| Crystal | Symmetry | Theory | Effective density of states for holes at T = 300 K [cm^-3] | Energy offset ΔE to the next same-spin valence band [eV] | Energy distance to the opposite-spin VBM [eV] |
|---|---|---|---|---|---|
| Na5Eu4Si4O16F | I-4 | r2SCAN | 8e+20 | 0.00 | 0.46 |